{"formula": "SnHfSe4", "sg": "P-4m2", "xc": "PBEsol", "heat of formation [eV/atom]": -0.6}
{"formula": "Sn2TlCsCl6", "sg": "P4/mmm", "xc": "PET-OMat-S (machine-learned potential)", "average volume per atom [Å^3/atom]": 35}
{"formula": "γ-CuBr", "case": "biaxial ε∥ = +2%, (111) plane", "experimental value": "unstrained CuBr (γ, F-43m): band gap 2.91 eV (298 K, direct)", "xc": "HSEsol", "computed direct gap Eg,dir [eV]": 1.982}
{"formula": "HgLa2", "sg": "P63/mmc", "xc": "LDA", "density of states within about 0.2 eV of the Fermi energy [states/eV per atom]": 1.324}
{"formula": "hcp Ti", "case": "biaxial ε∥ = -2.4%, (0001) plane", "xc": "SevenNet-0 (machine-learned potential)", "remark": "without LO-TO splitting", "highest phonon wavenumber at q = 0 (without LO–TO splitting) [1/cm]": 81}
{"formula": "ordered GaTe0.5Se0.5", "sg": "R3m", "case": "biaxial ε∥ = -2%, (0001) plane", "xc": "SevenNet-0+D3(BJ) (machine-learned potential)", "lowest optical phonon frequency at Γ (imaginary shown as negative) [1/cm]": 42.73}
{"formula": "AuCuNiSn", "sg": "Pmn21", "case": "-0.5% uniaxial strain along [001]", "xc": "PBE", "a [Å]": 4.445, "lattice parameter b [Å]": 4.760, "lattice constant c [Å]": 5.876, "crystallographic density Dx [g/cm3]": 11.70, "average nearest-neighbor distance [Å]": 2.700, "distance from gold to the closest atom in its first coordination shell [Å]": 2.710}
{"formula": "YScN2", "sg": "I41/amd", "xc": "PET-OMat-S (machine-learned potential)", "lowest optical phonon frequency at Γ (imaginary shown as negative) [1/cm]": -42.44}
{"formula": "NiClI", "case": "freestanding sheet", "xc": "PBEsol", "lowest optical phonon frequency at Γ (imaginary shown as negative) [1/cm]": 110.4}
{"formula": "CoRu", "sg": "R-3m", "xc": "vdW-DF-cx", "remark": "not the ground state", "net magnetic moment μ [μB per atom]": 0.2}
{"formula": "HfTi2C3", "sg": "I4/mmm", "xc": "MACE-MPA-0 (machine-learned potential)", "G_Hill [GPa]": 192.1, "Hill Young's modulus EH [GPa]": 456.7, "C11 [GPa]": 491.7, "C12 [GPa]": 139.5, "C13 [GPa]": 94.03, "C33 [GPa]": 561.3}
{"formula": "SnCdCu2O4", "sg": "P-3m1", "xc": "PBEsol", "a [Å]": 3.412, "lattice constant c [Å]": 11.49, "crystallographic density Dx [g/cm3]": 6.055, "average nearest-neighbor distance [Å]": 1.899, "distance from oxygen to the closest atom in its first coordination shell [Å]": 1.752, "distance from O to its farthest first-shell neighbor [Å]": 1.851}